Calculations on Be$_2$TeSe in I-42d (carriers: holes) with a model fitted to full electron-phonon transport (PBEsol, on bands fitted to HSE06's, with spin-orbit coupling) yield an optimal orientation-averaged p-type S²σ from a model fitted to full e-ph matrix elements of 24 μW/(cm K²).

With a model fitted to full electron-phonon transport (PBEsol, on bands fitted to HSE06's), we obtain for palladium dioxide in P-3m1 (carriers: holes) an optimal orientation-averaged p-type S²σ from a model fitted to full e-ph matrix elements of 75 μW/(cm K²).

With a model fitted to full electron-phonon transport (PBEsol, on bands fitted to HSE06's, with spin-orbit coupling), we obtain for zinc blende aluminium phosphide in F-43m (carriers: holes) an optimal orientation-averaged p-type S²σ from a model fitted to full e-ph matrix elements of 27 μW/(cm K²).

With a model fitted to full electron-phonon transport (PBEsol, on bands fitted to HSE06's, with spin-orbit coupling), we obtain for B3 beryllium telluride (carriers: both) an optimal orientation-averaged p-type S²σ from a model fitted to full e-ph matrix elements of 29 μW/(cm K²).

With a model fitted to full electron-phonon transport (PBEsol, on bands fitted to HSE06's), we obtain for K$_2$Ge$_2$O$_3$ in I2$_1$3 (carriers: both) an optimal orientation-averaged p-type S²σ from a model fitted to full e-ph matrix elements of 3.5 μW/(cm K²).

Calculations on PtSiS in P2$_1$3 (carriers: both) with a model fitted to full electron-phonon transport (PBEsol, on bands fitted to HSE06's, with spin-orbit coupling) yield an optimal orientation-averaged p-type S²σ from a model fitted to full e-ph matrix elements of 74 μW/(cm K²).

Calculations on TlNdSe$_2$ in R-3m (carriers: holes) with a model fitted to full electron-phonon transport (PBEsol, on bands fitted to HSE06's) yield an optimal orientation-averaged p-type S²σ from a model fitted to full e-ph matrix elements of 3.4 μW/(cm K²).